Q: What does r2SCAN give for Cs4K2(O2)3 (space group Immm)?
A: The magnetic moment per atom is 0.0 μB per atom.

Q: What does a calculation of effective masses (r2SCAN on HSE06's structure, without spin-orbit coupling) give for In2ZrSi3O9 (space group P63/m)?
A: The average hole effective mass (r2SCAN) is 1.24 m_0, the DOS effective mass of electrons m_de is 3.45 m_0, the m*_e along the lightest axis is 0.41 m_0, the heaviest principal electron mass is 5.88 m_0, the energy of the next band above the CBM at the same k-point, relative to the CBM is 0.47 eV and the hole density-of-states effective mass is 1.62 m_0.

Task: estimate the r2SCAN result for the Mg-Cu-Hg compound Mg5CuHg3 (space group P63/mcm).
Answer: magnetic moment per atom 0.0 μB per atom

Task: estimate the r2SCAN+rVV10, averaged at 300 K result for rock-salt BaSe (space group Fm-3m).
Answer: mean hole effective mass m_h* 0.78 m_0

Q: What does r2SCAN give for KCu2S2 (space group Pnnm)?
A: The width of the transparency window above the lowest plasmon is 0.10 eV, the hyperbolic bandwidth is 0.65 eV, the chroma in the L*a*b* color space is 8, the CIELAB lightness is 50, the a* is -6 and the colour coordinate b* is 5.

Q: What does r2SCAN+rVV10 give for Na4Tl15Te20 (space group P4)?
A: The crystal density is 7.46 g/cm^3, the energy relative to the most stable decomposition products is 70 meV per atom, the cohesive energy per atom is 2.63 eV atom⁻¹ and the total density of states (TDOS) at E_F is 0.22 per eV per atom.

Task: estimate the HSE06 result for Na2HgSnS4 (space group I-42m).
Answer: calculated band gap E_g 2.3 eV

Q: What does r2SCAN+rVV10 give for LaOs2GeSi (space group P4/nmm)?
A: The crystal density is 11.33 g/cm^3, the energy relative to the most stable decomposition products is 29 meV per atom, the cohesive energy per atom is 6.67 eV atom⁻¹ and the total density of states (TDOS) at E_F is 0.44 per eV per atom.